[HSE06@PBE] GeSn3O8 in C2/m: calculated smallest direct gap = 2.741 eV